Computed values

With HSE12s, we obtain for a slab model of the (110) surface of BiTaTi₂ (slab thickness of about 12 Å) a work function of 4.22 eV.
With AM05, we obtain for the (110) surface of CrPd4Au4 [I4/mmm] (11.9 Å film) (remark: not the ground state) a work function of 4.90 eV.
Calculations on a slab model of the (11-20) surface of AsCSb₂Zr₄ (around 7 angstroms thick, outermost antimony swapped out for bismuth) with HSE03 yield a work function of 3.98 eV.
With r2SCAN, we obtain for a Nb₂Pt₃(0 0 1) slab [Immm, orthorhombic] (d_slab = 21.2 Å) a work function of 5.23 eV.
With r2SCAN-L, we obtain for an IrYZn(1 0 0) slab [Cmcm, orthorhombic] (d_slab = 8.3 Å) a work function of 3.32 eV.
Calculations on a Co₂Ni₃Pt₂(11-20) slab [R-3m, rhombohedral] (d_slab = 6.5 Å) with r2SCAN+rVV10 yield a work function of 4.74 eV.
Calculations on the (001) surface of Y2SiSe [I41/amd] (8.6 Å film) with PBEsol (remark: doubtful) yield a work function of 3.72 eV.
Calculations on a slab model of the (110) surface of GaOSc₃ (roughly 13 angstroms thick, using the ordered phase's crystallographic axes, outermost scandium atoms replaced by bismuth) with LDA yield a work function of 4.37 eV.
With r2SCAN+D3(BJ), we obtain for a sheet of VSe5 [Cmcm] (1 layer) a work function of 4.51 eV.
With SCAN+rVV10, we obtain for the (100) surface of SrPtAl2Si [I4mm] (10.5 Å film) a work function of 3.99 eV.
With vdW-DF2, we obtain for a sheet of Hf2ZrTaSe8 [Pm] (1 layer) (remark: doubtful) a work function of 5.28 eV.
With WC, we obtain for a CaGaZn₃(1 0 0) slab [I4mm, tetragonal] (d_slab = 4.2 Å) a work function of 3.13 eV.
Calculations on a Cu₄NiPt₄(0 0 1) slab [I4/mmm, tetragonal] (d_slab = 3.7 Å) with r2SCAN (remark: doubtful) yield a work function of 5.15 eV.
With PBEsol, we obtain for an Ag₂Ba₃Zn₄(1 1 0) slab [C2/m, monoclinic] (d_slab = 8.6 Å) a work function of 2.85 eV.
Calculations on a Ga₆Ir₄Y(0 0 1) slab [I-42m, tetragonal] (d_slab = 13.8 Å) with HSE06 yield a work function of 4.45 eV.
With N12, we obtain for an In₃La₂Rh₂(1 0 0) slab [C2/m, monoclinic] (d_slab = 4.7 Å) a work function of 2.33 eV.
Calculations on a CIn₂Y₆(1 1 1) slab [Fm-3m, cubic] (d_slab = 16.8 Å) with optB88-vdW yield a work function of 3.82 eV.
Calculations on a slab model of the (111) surface of platinum (Pt) (slab thickness of about 9 Å) with r2SCAN yield a work function of 5.78 eV.
Calculations on an AuMgY₂(1 1 0) slab [P4/mmm, tetragonal] (d_slab = 7.8 Å) with r2SCAN+D3(BJ)-ATM yield a work function of 3.61 eV.
Calculations on a HfIn₃Sc₂(1 1 0) slab [P4/mmm, tetragonal] (d_slab = 8.9 Å) with r2SCAN+rVV10 yield a work function of 3.86 eV.
With rMS-RPBEl, we obtain for a NTiZr(0 1 0) slab [Pmmn, orthorhombic] (d_slab = 10.3 Å) a work function of 2.91 eV.
Calculations on an AuCuO₂(10-10) slab [P6₃/mmc, hexagonal] (d_slab = 12.9 Å) with optPBE-vdW (remark: doubtful) yield a work function of 5.99 eV.
Calculations on the (100) surface of Nb8Co [I4/mmm] (14.4 Å film) with r2SCAN (remark: doubtful) yield a work function of 3.72 eV.
With HSE06, we obtain for a slab model of the (110) surface of CrTa₃ (around 9 angstroms thick, outermost chromium swapped out for tungsten) a work function of 4.97 eV.